ZnMg<sub>3</sub>TeSe<sub>3</sub> [No. 156] by r²SCAN+rVV10 => volume 27 Å³/atom
Pd<sub>6</sub>HfY [No. 166], (01-15) face by r²SCAN => surface energy 1.8 J/m2